According to HSE06, intrinsic part, bands filled at 300 K, cubic thorium tungsten nitride ThWN3 [Pm-3m] has a spin Hall conductivity (HSE06) of -197 ħ/e S/cm and a HSE06 spin Hall conductivity with spin polarization parallel to the spin current of 0 ħ/e S/cm.